First-principles data

crystal & space group & method & result \\
\hline
CmRhIr & Imma & DFT (r2SCAN) & field gradient Vzz (Rh) -8.46 ×10²¹ V/m²; field gradient's asymmetry (Rh) 0.06 \\
NaLuMo2O8 & I-4 & DFT (r2SCAN) & field gradient Vzz (Na) -0.34 ×10²¹ V/m²; field gradient's asymmetry (Na) 0.00; quadrupole coupling size (Na) 0.858 MHz; highest NQR line (Na) 0.429 MHz; field gradient Vzz (Lu) -6.67 ×10²¹ V/m²; field gradient's asymmetry (Lu) 0.00 \\
La4PdGe2 & I-42d & DFT (r2SCAN) & field gradient Vzz (La) -7.46 ×10²¹ V/m²; field gradient's asymmetry (La) 0.36; quadrupole coupling size (La) 37.2 MHz; highest NQR line (La) 7.86 MHz; field gradient Vzz (Pd) -19.7 ×10²¹ V/m²; field gradient's asymmetry (Pd) 0.00 \\
MgRh4Ir3 & C2/m & DFT (r2SCAN) & field gradient Vzz (Mg) 0.53 ×10²¹ V/m²; field gradient's asymmetry (Mg) 0.01; quadrupole coupling size (Mg) 2.54 MHz; highest NQR line (Mg) 0.761 MHz \\
YNiPuO6 & P-31c & r2SCAN+U & field gradient Vzz (Y) -3.17 ×10²¹ V/m²; field gradient's asymmetry (Y) 0.00; field gradient Vzz (Ni) -0.82 ×10²¹ V/m²; field gradient's asymmetry (Ni) 0.00; quadrupole coupling size (Ni) 3.23 MHz; highest NQR line (Ni) 1.61 MHz \\
Cs3Rb2InBr6 & C2/m & r2SCAN+rVV10 & field gradient Vzz (Rb) 1.28 ×10²¹ V/m²; field gradient's asymmetry (Rb) 0.20; quadrupole coupling size (Rb) 4.14 MHz; highest NQR line (Rb) 2.08 MHz; field gradient Vzz (In) 0.77 ×10²¹ V/m²; field gradient's asymmetry (In) 0.32 \\
Cu2MgSbSe4 & I-42m & r2SCAN+rVV10 & field gradient Vzz (Cu) -1.01 ×10²¹ V/m²; field gradient's asymmetry (Cu) 0.00; quadrupole coupling size (Cu) 5.35 MHz; highest NQR line (Cu) 2.68 MHz; field gradient Vzz (Mg) -0.48 ×10²¹ V/m²; field gradient's asymmetry (Mg) 0.00 \\
NiZr6Cl15 & Im-3m & DFT (r2SCAN) & field gradient Vzz (Ni) 0.00 ×10²¹ V/m²; field gradient Vzz (Zr) -5.28 ×10²¹ V/m²; field gradient's asymmetry (Zr) 0.00; quadrupole coupling size (Zr) 22.5 MHz; highest NQR line (Zr) 6.74 MHz \\